First-principles data

EAM (force field) run on orthorhombic TaTi5 (space group Cmmm) finished: incompressibility = 123 GPa
DFT (LDA) run on trigonal YMgSiGe2 (space group P3m1) finished: ΔHf = -0.29 eV per atom
DFT-PBEsol run on tetragonal AuBO2 (space group I-42d) finished: V/N = 9.4 Å3/atom
DFT-r2SCAN run on Li2AlIrO4 (space group P2/m), -1% biaxial strain in the (100) plane finished: V/N = 8.8 Å3/atom
DFT-r2SCAN run on CdHfN2 (space group I41/amd), on the lattice of MgHfN2 finished: average nearest-neighbor distance = 2.135 angstrom, mean distance d_avg of the 6 nearest atoms from the Cd site = 2.299 angstrom
DFT-PBEsol run on triclinic ordered Sr0.5Ca0.5Sb2 (space group P-1), (001) in-plane biaxial strain of +1% finished: strain energy per atom = 1.449 meV atom⁻¹, average of the two in-plane principal stresses (tension taken as positive) = 0.828 GPa
DFT-PBEsol run on tetragonal Au2VZr5 (space group P-4m2) (remark: not the ground state) finished: computed energy band gap = 0.00 eV
DFT-HSE06 run on Al3BN4 (space group P-43m), -0.5% biaxial strain in the (110) plane finished: computed min. direct gap = 4.613 eV
PET-MAD-S 1.6 (machine-learned potential) run on Ta4WTi (space group P4/mmm) (remark: without LO-TO splitting) finished: maximum zone-center phonon frequency (no LO-TO splitting) = 207 cm^-1
r2SCAN+SOC run on tetragonal Al3Pt2Ru2Ti (space group P4mm) finished: ΔHf = -0.93 eV per atom
DFT (LDA) run on orthorhombic AlB3P2Bi2 (space group Cmm2) finished: frequency of the lowest Γ-point optical mode (negative values denote imaginary frequencies) = -54.16 cm^-1
r2SCANh run on orthorhombic PbSnCaTe3 (space group Imm2) finished: computed min. direct gap = 1.556 eV
GFN1-xTB (tight binding) run on AgCu7 (space group Fm-3m) finished: V/N = 14.6 Å3/atom
DFT-HSE06 run on trigonal ordered Sr0.5Ca0.5AuGa (space group P-3m1), ε_[1-100] = -0.75%, uniaxial finished: computed energy band gap = 0.00 eV
DFT (LDA) run on orthorhombic GaMg2Si (space group Amm2), ε_[100] = -0.75%, uniaxial finished: V/N = 18.4 Å3/atom
BEEF-vdW run on wurtzite CdSe (space group P63mc), +1% uniaxial strain along [1-100] finished: strain energy per atom = 0.267 meV atom⁻¹, uniaxial stress σ (positive in tension) = 0.381 GPa